Q: What does r2SCAN give for intermetallic La2IrPt3Al4 (P-4m2, #115)?
A: The density of states at the Fermi level is 0.69 per eV per atom.